Calculated properties

r2SCAN+U run on PbBiMnO₄ (P4̄2₁c) finished: magnetic moment = 0.00 μB/atom
r2SCAN, quasi-harmonic to first order run on ScAl(BO3)2 (R-3) finished: mean linear thermal expansion at 300 K by r2SCAN = 5.2 10⁻⁶/K, mean linear thermal expansion from 300 to 1000 K by r2SCAN = 6.8 10⁻⁶/K, mean Grüneisen parameter at 300 K by r2SCAN = 1.07, thermal pressure coefficient at 300 K by r2SCAN = 2.93 MPa/K
r2SCAN+rVV10 run on (1 1 1)-oriented nitryl fluoride surface (Aea2) finished: surface energy = 0.04 J/m2
r2SCAN run on (1 1 1)-oriented Y₂Ni₂O₇ surface (Fd3̄m), spin polarization neglected (remark: may be polar) finished: surface energy = 1.41 J/m2